DFT results

With DFT-r2SCAN, we obtain for Au₂Ga₄Zr₃ (C2/m, #12) a real part of the dielectric constant at a wavelength of 633 nm of 3.9 and an ε2 at 633 nm of 20.

Calculations on Ga₅LaPt₂ (Immm, #71) with DFT-r2SCAN yield a modulus of elasticity in shear of 44.9 GPa, a Young's modulus of 118 GPa, a Poisson's ratio σ of 0.31, a mass density of 9.78 g/cm^3, a bulk modulus under hydrostatic loading of 106 GPa and a universal elastic anisotropy index of 0.21.